Cs2RbTcO4 (I-42m)
functional: DFT-PBEsol
remark: doubtful: the cell and its end members may not have kept one structure
energy of mixing ΔE_mix (reference states: Cs3TcO4 and Rb3TcO4, both in space group I-42m): 12.22 meV/atom